* FeCu2Al4 (R-3m): SevenNet-0 (machine-learned potential) shear modulus (Hill average) 36.35 GPa, Young's modulus (Hill average) 99.53 GPa, elastic constant C11 173.5 GPa, elastic constant C12 102.3 GPa, elastic constant C13 94.91 GPa, elastic constant C33 213.2 GPa
* orthorhombic Cu2SnS3 (Imm2, #44): GGA-PBEsol shear modulus (Hill average) 28.78 GPa, Young's modulus (Hill average) 76.98 GPa, Poisson's ratio (Hill average) 0.337, longitudinal speed of sound in a polycrystal 4.918 km/s, transverse speed of sound in a polycrystal 2.437 km/s, elastic Debye temperature 302.4 K [measured: Cu2SnS3 (high-temperature cubic, F-43m): longitudinal speed of sound = 4.95 km/s (polycrystal, ultrasonic); Cu2SnS3 (phase not stated): Debye temperature = 214 K]
* CoCuInBi (Pmn21): PET-OMat-S (machine-learned potential) shear modulus (Hill average) 26.95 GPa, Young's modulus (Hill average) 72.70 GPa, Poisson's ratio (Hill average) 0.349, longitudinal speed of sound in a polycrystal 3.387 km/s, transverse speed of sound in a polycrystal 1.633 km/s, elastic Debye temperature 207.3 K
* tetragonal Y2Ni2Sn (P4/mbm, #127): SevenNet-l3i5 (machine-learned potential) shear modulus (Hill average) 22.91 GPa, Young's modulus (Hill average) 63.25 GPa, elastic constant C11 114.5 GPa, elastic constant C12 80.85 GPa, elastic constant C13 77.79 GPa, elastic constant C33 98.37 GPa
* monoclinic ZrSn2S2Se4 (C2/m, #12): SevenNet-l3i5+D3(BJ) (machine-learned potential) shear modulus (Hill average) 16.91 GPa, Young's modulus (Hill average) 42.32 GPa, Poisson's ratio (Hill average) 0.251
* orthorhombic Pd6Au5Al (Immm, #71): MACE-MPA-0 (machine-learned potential) shear modulus (Hill average) 34.83 GPa, Young's modulus (Hill average) 96.60 GPa, Poisson's ratio (Hill average) 0.387, longitudinal speed of sound in a polycrystal 3.681 km/s, transverse speed of sound in a polycrystal 1.582 km/s, elastic Debye temperature 209.4 K
* Ge3SeTe2 (P3m1): GGA-PBEsol shear modulus (Hill average) 33.57 GPa, Young's modulus (Hill average) 81.53 GPa, elastic constant C11 111.7 GPa, elastic constant C12 22.65 GPa, elastic constant C13 28.78 GPa
* orthorhombic CrIrCo2 (Cmcm, #63): PET-OMat-S (machine-learned potential) shear modulus (Hill average) 120.4 GPa, Young's modulus (Hill average) 306.4 GPa, Poisson's ratio (Hill average) 0.273, longitudinal speed of sound in a polycrystal 5.463 km/s, transverse speed of sound in a polycrystal 3.053 km/s, elastic Debye temperature 446.5 K
* rhombohedral Rh3Co4 (R3m, #160): MACE-MPA-0 (machine-learned potential) shear modulus (Hill average) 111.2 GPa, Young's modulus (Hill average) 285.6 GPa, elastic constant C11 412.4 GPa, elastic constant C12 154.4 GPa, elastic constant C13 119.7 GPa, elastic constant C33 382.0 GPa
* orthorhombic ZrNi6Pt2 (Immm, #71): EAM (force field) shear modulus (Hill average) 52.98 GPa, Young's modulus (Hill average) 144.5 GPa, highest zone-centre vibration of the computed cell 272.4 cm⁻¹, energy of mixing from ZrPt8 and ZrNi8 in the I4/mmm structure -112.1 meV/atom, Poisson's ratio (Hill average) 0.364, longitudinal speed of sound in a polycrystal 4.475 km/s
* HfTa2N (P4/nmm): PET-OMAD-S (machine-learned potential) shear modulus (Hill average) 72.23 GPa, Young's modulus (Hill average) 193.6 GPa, elastic constant C11 270.0 GPa, elastic constant C12 159.4 GPa, elastic constant C13 169.9 GPa, elastic constant C33 282.6 GPa
* monoclinic Sr3SeTeS (C2/m, #12): PET-OMAD-S (machine-learned potential) shear modulus (Hill average) 26.43 GPa, Young's modulus (Hill average) 65.75 GPa, highest zone-centre vibration of the computed cell 209.5 cm⁻¹, energy of mixing from Sr3SeTe2 and Sr3SeS2 in the P-3m1 structure 34.91 meV/atom, Poisson's ratio (Hill average) 0.244, longitudinal speed of sound in a polycrystal 4.157 km/s
* CaLa2ZrO6 (P21/c): MACE-MPA-0 (machine-learned potential) shear modulus (Hill average) 57.20 GPa, Young's modulus (Hill average) 149.2 GPa, Poisson's ratio (Hill average) 0.304, longitudinal speed of sound in a polycrystal 6.007 km/s, transverse speed of sound in a polycrystal 3.187 km/s, elastic Debye temperature 431.0 K
* tetragonal Hf5TiSi4 (P4/m, #83): PET-MAD-S 1.6 (machine-learned potential) shear modulus (Hill average) 94.50 GPa, Young's modulus (Hill average) 227.5 GPa, highest zone-centre vibration of the computed cell 416.1 cm⁻¹, energy of mixing from Hf3Si2 and Ti3Si2 in the P4/mbm structure -4.202 meV/atom, Poisson's ratio (Hill average) 0.204, longitudinal speed of sound in a polycrystal 5.046 km/s
* tetragonal CaPbS2 (P4/mmm, #123): r²SCAN shear modulus (Hill average) 34.63 GPa, Young's modulus (Hill average) 86.82 GPa, elastic constant C11 104.1 GPa, elastic constant C12 50.58 GPa, elastic constant C13 20.56 GPa, elastic constant C33 137.2 GPa
* monoclinic AuAlSe2 (C2/m, #12): r²SCAN shear modulus (Hill average) 22.77 GPa, Young's modulus (Hill average) 61.58 GPa, Poisson's ratio (Hill average) 0.352, longitudinal speed of sound in a polycrystal 3.794 km/s, transverse speed of sound in a polycrystal 1.814 km/s, elastic Debye temperature 213.9 K
* orthorhombic Ta3V3N10 (Amm2, #38): MACE-MPA-0 (machine-learned potential) shear modulus (Hill average) 79.74 GPa, Young's modulus (Hill average) 210.3 GPa, highest zone-centre vibration of the computed cell 700.9 cm⁻¹, Poisson's ratio (Hill average) 0.319, longitudinal speed of sound in a polycrystal 6.409 km/s, transverse speed of sound in a polycrystal 3.307 km/s
* Mg2HgZnSeS3 (Cm): PET-OMat-S (machine-learned potential) shear modulus (Hill average) 20.32 GPa, Young's modulus (Hill average) 54.12 GPa, highest zone-centre vibration of the computed cell 329.6 cm⁻¹, energy of mixing from Mg2HgZnSe4 and Mg2HgZnS4 in the I-42m structure 3.933 meV/atom, Poisson's ratio (Hill average) 0.332, longitudinal speed of sound in a polycrystal 4.373 km/s
* orthorhombic Hg3TeSe2 (Cmc21, #36): r²SCAN shear modulus (Hill average) 13.17 GPa, Young's modulus (Hill average) 36.07 GPa, Poisson's ratio (Hill average) 0.369, longitudinal speed of sound in a polycrystal 2.855 km/s, transverse speed of sound in a polycrystal 1.302 km/s, elastic Debye temperature 138.2 K
* monoclinic AlNbO4 (P2, #3): GGA-PBEsol shear modulus (Hill average) 10.53 GPa, Young's modulus (Hill average) 19.62 GPa, Poisson's ratio (Hill average) -0.068
* monoclinic K2MgZrSe2S2 (P2/m, #10): GGA-PBEsol shear modulus (Hill average) 26.70 GPa, Young's modulus (Hill average) 66.94 GPa, highest zone-centre vibration of the computed cell 288.7 cm⁻¹, energy of mixing from K2MgZrS4 and K2MgZrSe4 in the P2/m structure 4.007 meV/atom, Poisson's ratio (Hill average) 0.254, longitudinal speed of sound in a polycrystal 4.752 km/s
* monoclinic Ga2TeS (C2/m, #12): rVV10 shear modulus (Hill average) 14.59 GPa, Young's modulus (Hill average) 37.24 GPa, Poisson's ratio (Hill average) 0.276
* Nb6WMo5 (Immm): PET-MAD-S 1.6 (machine-learned potential) shear modulus (Hill average) 59.64 GPa, Young's modulus (Hill average) 158.0 GPa, Poisson's ratio (Hill average) 0.325, longitudinal speed of sound in a polycrystal 4.792 km/s, transverse speed of sound in a polycrystal 2.442 km/s, elastic Debye temperature 317.5 K
* orthorhombic Nb4Mo2Si3Ge (Amm2, #38): PET-OMat-S (machine-learned potential) shear modulus (Hill average) 103.9 GPa, Young's modulus (Hill average) 264.5 GPa, highest zone-centre vibration of the computed cell 446.0 cm⁻¹, energy of mixing from Nb2MoSi2 and Nb2MoGe2 in the P4/mbm structure 0.709 meV/atom, Poisson's ratio (Hill average) 0.273, longitudinal speed of sound in a polycrystal 6.628 km/s
* monoclinic Cd6ZnHg3Se2Te8 (Pm, #6): Stillinger-Weber (force field) shear modulus (Hill average) 19.64 GPa, Young's modulus (Hill average) 51.51 GPa, highest zone-centre vibration of the computed cell 255.7 cm⁻¹, energy of mixing from Cd3Hg2SeTe4 and Cd3Zn2SeTe4 in the R3m structure 0.506 meV/atom, Poisson's ratio (Hill average) 0.311, longitudinal speed of sound in a polycrystal 3.312 km/s
* tetragonal CaSnSe2 (P4/mmm, #123): GGA-PBEsol shear modulus (Hill average) 29.38 GPa, Young's modulus (Hill average) 74.68 GPa, elastic constant C11 96.25 GPa, elastic constant C12 51.00 GPa, elastic constant C13 16.08 GPa, elastic constant C33 130.4 GPa
* hexagonal Hf2GaN (P63/mmc, #194): PET-MAD-S 1.6 (machine-learned potential) shear modulus (Hill average) 109.9 GPa, Young's modulus (Hill average) 265.7 GPa, elastic constant C11 285.4 GPa, elastic constant C12 75.19 GPa, elastic constant C13 90.95 GPa, elastic constant C33 286.6 GPa
* Pt4NiAg (P4/mmm): EAM (force field) shear modulus (Hill average) 54.33 GPa, Young's modulus (Hill average) 149.2 GPa, elastic constant C11 331.0 GPa, elastic constant C12 159.3 GPa, elastic constant C13 171.8 GPa, elastic constant C33 189.7 GPa
* tetragonal TaPdZn2 (P4/mmm, #123): SevenNet-0 (machine-learned potential) (remark: doubtful: it relaxed to a cell whose proportions differ from the given one's by over 8%) shear modulus (Hill average) 32.93 GPa, Young's modulus (Hill average) 92.74 GPa, elastic constant C11 189.9 GPa, elastic constant C12 148.4 GPa, elastic constant C13 161.5 GPa, elastic constant C33 200.1 GPa
* monoclinic MgZn7SSe7 (Cm, #8): MACE-MPA-0+D3(BJ) (machine-learned potential) shear modulus (Hill average) 25.25 GPa, Young's modulus (Hill average) 66.96 GPa, Poisson's ratio (Hill average) 0.326
* monoclinic In4GaAs4Sb (Cm, #8): MACE-MPA-0+D3(BJ) (machine-learned potential) shear modulus (Hill average) 20.40 GPa, Young's modulus (Hill average) 54.39 GPa, Poisson's ratio (Hill average) 0.333, Vickers hardness (empirical estimate) 3.080 GPa, longitudinal speed of sound in a polycrystal 3.845 km/s, transverse speed of sound in a polycrystal 1.923 km/s
* monoclinic Te4AsP3S2 (Cm, #8): rVV10 shear modulus (Hill average) 10.93 GPa, Young's modulus (Hill average) 28.14 GPa, highest zone-centre vibration of the computed cell 457.3 cm⁻¹, Poisson's ratio (Hill average) 0.287